First-principles data

Compound & Case & Theory & Remark & Result \\
\hline
bare (100)-oriented silicon surface with asymmetric dimers in a primitive (2×2) pattern & surface Si atom (bonded to 3 Si, and to Ta of the adsorbate; 0.3 Å below the adsorbate-free surface's top heavy atom) beside intact adsorbed TaF5, at a coverage of 0.85/nm² & PBEsol ΔSCF on r2SCAN+rVV10 geometries & its lab check passed, but had no case like this; partly dissociated, with a bond stretched by over 18% & Si 2p3/2 XPS peak position on a binding-energy scale zeroed at the adsorbate-free surface's vacuum level and calibrated with one measured line 104.12 eV; Si 2p3/2 core-level shift with respect to the substrate line -0.22 eV \\
β-Si3N4(0001) with 6.0 F and 6.0 NH per nm² & surface Si atom (bonded to F and 3 N; 1.3 Å below the surface's top heavy atom; one of 9 alike) & r2SCAN ΔSCF on r2SCAN+rVV10 geometries & its lab check passed, but had no case like this & Si 2p3/2 photoelectron peak position on a vacuum-referenced binding-energy scale calibrated with one experimental line 107.45 eV; Si 2p3/2 core-level shift with respect to the substrate line 0.66 eV; initial-state contribution to the Si 2p3/2 core-level shift relative to the substrate peak 0.20 eV; Si 2p3/2 XPS shift due to final-state effects, measured from the substrate's own peak 0.46 eV \\
a-SiO2 functionalized with OH at 4.1 groups/nm² & Si atom (in a molecule with no bond to the surface; bonded to 3 O and C) of intact adsorbed SiPh(OMe)3, at a coverage of 0.69/nm² & HSE06 ΔSCF on r2SCAN+rVV10 geometries & its lab check passed, but had no case like this; one small patch, and a learned potential made the glass; the surface is metastable, as it has a lower form & Si 2p3/2 XPS peak position on a binding-energy scale zeroed at the adsorbate-free surface's vacuum level and calibrated with one measured line 107.57 eV; Si 2p3/2 core-level shift with respect to the substrate line -1.34 eV \\
bare, unpassivated NiSi(010) (space group No. 62, Pnma setting, b shortest) & surface Si atom (bonded to 4 Ni and Si, and to O of the adsorbate; 0.1 Å above the adsorbate-free surface's top heavy atom) beside intact adsorbed acetone, at a coverage of 0.89/nm² & r2SCAN ΔSCF on r2SCAN+rVV10 geometries & its lab check passed, but had no case like this; the thin slab distorts; the surface is metastable, as it has a lower form & Si 2p3/2 XPS peak position on a Fermi-referenced binding-energy scale calibrated with one measured line 99.76 eV; Si 2p3/2 core-level shift with respect to the substrate line 0.19 eV; initial-state contribution to the Si 2p3/2 core-level shift relative to the substrate peak 0.00 eV; Si 2p3/2 XPS shift due to final-state effects, measured from the substrate's own peak 0.19 eV \\
clean C54-TiSi2(001) & surface Si atom (bonded to 2 Si and 4 Ti, and to C of the adsorbate; 0.2 Å above the adsorbate-free surface's top heavy atom) beside reacted InMe3 (split into C2H6In (on Si and Ti) and CH3 (on Si)), at a coverage of 0.64/nm² & r2SCAN ΔSCF on r2SCAN+rVV10 geometries & its lab check passed, but had no case like this; the thin slab distorts; the surface is metastable, as it has a lower form; other products may be lower & Si 2p3/2 XPS peak position on a Fermi-referenced binding-energy scale calibrated with one measured line 99.33 eV; Si 2p3/2 core-level shift with respect to the substrate line 0.36 eV; initial-state contribution to the Si 2p3/2 core-level shift relative to the substrate peak 0.30 eV; Si 2p3/2 XPS shift due to final-state effects, measured from the substrate's own peak 0.06 eV \\
bare Ru(0001) & Si atom (in SiH; bonded to H, and to 3 Ru of the surface) of reacted SiH3 (split into SiH (on Ru) and 2 × H (on Ru)), coverage 0.99 per nm² & PBEsol ΔSCF on r2SCAN+rVV10 geometries & its lab check passed, but had no case like this; other products may be lower & Si 2p3/2 XPS peak position on a Fermi-referenced binding-energy scale calibrated with one measured line 99.00 eV \\
hydroxylated m-HfO2(-111) slab with 2.3 singly coordinated and 2.3 bridge-bonded OH groups per nm² of surface & Si atom (in C3H9Si; bonded to 3 C, and to O of the surface) of reacted SiMe3Cl (split into C3H9Si (on O) and Cl (on Hf)), at a coverage of 0.76/nm² & r2SCAN ΔSCF on r2SCAN+rVV10 geometries & its lab check passed, but had no case like this; other products may be lower & Si 2p3/2 XPS peak position on a binding-energy scale zeroed at the adsorbate-free surface's vacuum level and calibrated with one measured line 106.27 eV \\
amorphous InGaZnO4 with 6.9 OH per nm² & Si atom (in SiH2; bonded to 2 H, and to 2 O of the surface) of reacted SiH2I2 (split into SiH2 (on O), I (on Zn) and I (on In)), coverage 0.86 per nm² & PBEsol ΔSCF on r2SCAN+rVV10 geometries & its lab check passed, but had no case like this; one small patch, and a learned potential made the glass; the surface is metastable, as it has a lower form; other products may be lower & Si 2p3/2 XPS peak position on a binding-energy scale zeroed at the adsorbate-free surface's vacuum level and calibrated with one measured line 105.76 eV \\
O-covered Ir(111) (0.25 ML, fcc sites, 2×2) & Si atom (in SiH2; bonded to 2 H, and to O and Ir of the surface) of reacted SiH4 (split into SiH2 (on Ir and O) and 2 × H (on Ir)), at a coverage of 0.98/nm² & RPBE ΔSCF on r2SCAN+rVV10 geometries & its lab check passed, but had no case like this; other products may be lower & Si 2p3/2 XPS peak position on a Fermi-referenced binding-energy scale calibrated with one measured line 100.07 eV \\
hydroxylated α-Al2O3(0001) termination with 15.3 μ-OH/nm² & Si atom (in C4H12NSi; bonded to 2 H and N, and to O of the surface) of the adsorbed product of the step O-H* + SiH2(NEt2)2 → O-SiH2(NEt2)* + HNEt2, at a coverage of 0.73/nm² & r2SCAN ΔSCF on r2SCAN+rVV10 geometries & its lab check passed, but had no case like this; the product may have lower forms & Si 2p3/2 XPS peak position on a binding-energy scale zeroed at the adsorbate-free surface's vacuum level and calibrated with one measured line 105.53 eV \\
(111)-oriented CoSi2 with a bare surface ending in the atomic planes Si, Co, Si & surface Si atom (bonded to 3 Co, and to O of the adsorbate; 0.1 Å above the adsorbate-free surface's top heavy atom) beside intact adsorbed HCHO, at a coverage of 0.91/nm² & RPBE ΔSCF on r2SCAN+rVV10 geometries & its lab check passed, but had no case like this & Si 2p3/2 XPS peak position on a Fermi-referenced binding-energy scale calibrated with one measured line 99.62 eV; Si 2p3/2 core-level shift with respect to the substrate line 0.12 eV \\
adsorbate-free Co(0001) & Si atom (in Cl2Si; bonded to 2 Cl, and to 2 Co of the surface) of reacted SiCl4 (split into Cl2Si (on Co) and 2 × Cl (on Co)), at a coverage of 1.19/nm² & PBEsol ΔSCF on r2SCAN+rVV10 geometries & its lab check passed, but had no case like this; other products may be lower & Si 2p3/2 XPS peak position on a Fermi-referenced binding-energy scale calibrated with one measured line 100.54 eV \\
hydrogen-passivated Si0.5Ge0.5(100)-2×1 surface (one H on each dimer atom) & surface Si atom (bonded to Si and 2 Ge, and to O of the adsorbate; level with the adsorbate-free surface's top heavy atom) beside reacted EtCOOH (turned into C3H7O2 (with H from the slab, on Si)), at a coverage of 0.82/nm² & HSE06 ΔSCF on r2SCAN+rVV10 geometries & one random arrangement of the alloy; other products may be lower & Si 2p3/2 XPS peak position on a binding-energy scale zeroed at the adsorbate-free surface's vacuum level and calibrated with one measured line 104.83 eV; Si 2p3/2 core-level shift with respect to the substrate line 0.83 eV \\